Simulation summary

[ωB97M-V with measured sublimation enthalpies and rev-vdW-DF2's formation energy of the solid] the reaction Mo(C6H6)2(g) + 4 Si2Cl6(g) → MoSi2(s) + 2 C6H6(g) + 6 SiCl4(g) (remark: this method missed its lab check): ΔrH(298 K) = -4.40 eV
[r²SCAN ΔSCF on r²SCAN+rVV10 geometries] bare m-HfO2(-111) surface, Cl atom (bonded to 2 Hf of the surface) of reacted Si2Cl6 (split into Cl4Si2 (on Hf and O) and 2 × Cl (on Hf)), areal coverage of 0.76 per square nanometer (remark: its lab check passed, but had no case like this; other products may be lower): Cl 2p3/2 BE (vs. E_vac of the adsorbate-free surface, one-point calibration to experiment) = 203.47 eV
[RPBE//r²SCAN+rVV10] clean TiN(100), reaction Et2S → C2H5S* + C2H5* (Et2S = diethyl sulfide), 1.16 nm² surface unit cell (remark: r2SCAN+rVV10 missed its lab check on barriers): activation barrier from the adsorbed state = 1.14 eV, transition-state energy referenced to the reactants at infinite separation = 1.19 eV
[LAK on r²SCAN geometries] amorphous In-Ga-Zn oxide (In:Ga:Zn = 4:1:1), O atom (bonded to 2 In and 1 Ga; 3.80 Å from the defect) at interstitial H (charge +1; as a hydroxyl; nearest metals Ga at 2.4 Å, In at 2.7 Å, In at 2.7 Å, Ga at 2.9 Å and Ga at 3.1 Å) (remark: such values missed their lab check; a learned potential made the glass): oxygen-17 quadrupolar coupling C_Q = 4.65 MHz
[optB88-vdW//rev-vdW-DF2] the reaction Ru(C6H6)(chd)* → Ru(cyclo[CCHCHCHCHCH])(chd)* + H* on Ru(0001) precovered with 3.8 CO per nm², 1.59 nm² cell, chd: 1,3-cyclohexadiene (remark: this method puts whole depositions too far uphill): reaction energy at infinite separation of the adsorbed species = -2.20 eV
[transition-state theory on ωB97M-V//PBE0-D3(BJ)] gas-phase reaction ZnMe(OMe) → ZnHMe + HCHO (remark: not checked against measurements): log10 of the high-pressure-limit rate constant in s⁻¹ at 200 °C = -4.7, log10 of the high-pressure-limit rate constant in s⁻¹ at 300 °C = -1.6, log10 of the high-pressure-limit rate constant in s⁻¹ at 400 °C = 0.6
[scalar-relativistic PBE0] isolated neutral Fe–Co atom pair, pair energy minus the sum of the isolated-atom energies, lowest state found (remark: not checked against measurements): E_int at R = 2 Å = -0.711 eV
[rev-vdW-DF2//r²SCAN+rVV10] Cu2O(100) surface bearing 5.6 bridging OH groups per nm², representing the native oxide of copper, inhibitor layer of acetic acid (bound by AcOH + OH* → C2H3O2* + H2O), 1.43 nm² surface unit cell (remark: r2SCAN+rVV10 missed its lab check on layers' densities and losses): number of molecules per unit area at saturation (until sites run out or further molecules gain over 0.7 eV less than the first) = 5.6 molecules per nm²
[ωB97M-V//ωB97X-D3(BJ)] gaseous SiBr, name: bromosilylidyne radical: change in cation energy upon geometry optimization from the neutral structure = -0.14 eV, ΔE for anion relaxation from the neutral equilibrium structure = -0.17 eV
[CCSD(T)//ωB97X-D3(BJ)] gas-phase dissociation CuCl(SMe2) → CuCl + Me2S (remark: not checked against measurements): dissociation energy at 0 K = 1.93 eV
[PBE0-D3(BJ)/SMD//B3LYP-D4] HF-promoted cleavage of the Si–F bond by H2O in aqueous Si(OSiH3)3–F (a model cluster for fluorinated SiO2), 3 extra explicit H2O, [etchant] = 1 M, associative alternative to the lowest pathway found (remark: this method missed its lab check): effective activation Gibbs energy at 25 °C (maximum rise above the lowest preceding minimum, reactants included) = 88.5 kJ mol⁻¹
[harmonic transition-state theory on optB88-vdW//rev-vdW-DF2] F-transfer step from adsorbed CH3F to the Ir(111) surface, CH3F* → CH3* + F* (remark: the same calculation in rev-vdW-DF2 missed its lab check on barriers; only an estimate, as no saddle converged): log10(k1/s⁻¹), forward step, T = 200 °C = 0.9, log10(k1/s⁻¹), forward step, T = 300 °C = 2.7, log10(k1/s⁻¹), forward step, T = 400 °C = 4.0, log10 of the backward rate constant in site⁻¹ s⁻¹ at 300 °C and unit coverages = -0.4, log10 of the reaction probability per incident gas molecule at 300 °C = -9.4